We ran PBEsol on the (110) surface plane of InAg₈Au₂ in C2/m (7.9 Å thick film) and found that its E_surf is 1.15 J/m².
We ran r2SCAN on the (101̄1) surface plane of Pd₄Rh in R3̄m (4.7 Å thick film) and found that its E_surf is 1.89 J/m².
We ran MS-B86bl on the (001) surface of Ti2Te3 in C2/m (17.3 Å film) (remark: doubtful: it includes the strain energy of another functional's geometry) and found that its E_surf is 0.29 J/m².
When the (001) surface plane of Al₂Mo in Cmcm (5.5 Å thick film) is calculated with SCAN+rVV10 (remark: doubtful: it includes the strain energy of another functional's geometry), the E_surf is 2.61 J/m².
We ran HSE06 on the (101̄0) surface plane of RhIrTa in P6₃/mmc (7.6 Å thick film) (remark: doubtful: it includes the strain energy of another functional's geometry) and found that its E_surf is 2.53 J/m².
When the (100) surface plane of RaLi₂SiS₄ in I4̄2m (13.2 Å thick film) is calculated with PET-MAD-S 1.6 (machine-learned potential), the E_surf is 0.48 J/m².
We ran PBEsol on the (112̄0) surface plane of SnTi₂O₆ in P3̄1m (10.0 Å thick film) and found that its E_surf is 1.12 J/m².
We ran PET-MAD-S 1.6 (machine-learned potential) on the (100) surface of Sr2Pt2Pd2P3 in I-4m2 (4.2 Å film) and found that its E_surf is 1.17 J/m².
When the (11-20) surface of AlGeO3 in P-31m (7.3 Å film) is calculated with LDA, the E_surf is 1.71 J/m².
We ran r2SCAN+rVV10 on the (010) surface plane of BaO₆Cl₂ in Fdd2 (10.0 Å thick film) (remark: doubtful: it includes the strain energy of another functional's geometry) and found that its E_surf is 0.32 J/m².
We ran r2SCAN on the (111) surface of Cs2BiF6 in Fm-3m (16.1 Å film) and found that its E_surf is 0.07 J/m².
We ran EAM (force field) on the (100) surface of CoAu8 in I4/mmm (8.7 Å film) (remark: not the ground state) and found that its E_surf is 1.18 J/m².
We ran r2SCAN on the (112̄0) surface plane of Cu₂AgNi in R3̄m (7.9 Å thick film) (remark: doubtful) and found that its E_surf is 1.40 J/m².
When the (010) surface plane of BiRhSr in P2₁/m (9.0 Å thick film) is calculated with optB88-vdW (remark: doubtful: it includes the strain energy of another functional's geometry), the E_surf is 0.95 J/m².
When the (10-10) surface of Hf2GaN in P63/mmc (13.8 Å film) is calculated with HSE12 (remark: doubtful: it includes the strain energy of another functional's geometry), the E_surf is 2.58 J/m².
When the (100) surface plane of La₂MgSiO₆ in I4/m (10.7 Å thick film) is calculated with optPBE-vdW (remark: doubtful: it includes the strain energy of another functional's geometry), the E_surf is 1.30 J/m².
When the (112̄0) surface plane of calcium nitride hydride in R3̄m (14.1 Å thick film) is calculated with r2SCAN, the E_surf is 1.27 J/m².
When the (001) surface plane of CoFe₂ in Fmmm (17.8 Å thick film) is calculated with EAM (force field), the E_surf is 1.53 J/m².
We ran r2SCAN on the (110) surface plane of Cd₂SPo in I4̄2d (4.4 Å thick film) and found that its E_surf is 0.23 J/m².
When the (101̄0) surface plane of AlZn₃Y₄ in R3̄m (7.2 Å thick film) is calculated with r2SCAN, the E_surf is 1.31 J/m².
We ran LDA on the (100) surface plane of MoZrN in P4/nmm (8.0 Å thick film) (remark: doubtful: it includes the strain energy of another functional's geometry) and found that its E_surf is 3.27 J/m².
We ran HSE06 on the (010) surface of LaYIrGa in Amm2 (6.2 Å film) (remark: doubtful: it includes the strain energy of another functional's geometry) and found that its E_surf is 1.00 J/m².
We ran PBEsol on the (110) surface plane of L21 AlCu₂Mn (8.3 Å thick film) and found that its E_surf is 1.80 J/m².
When the (110) surface plane of GaNi₂La₂ in Cmmm (11.3 Å thick film) is calculated with LDA (remark: doubtful: it includes the strain energy of another functional's geometry), the E_surf is 1.33 J/m².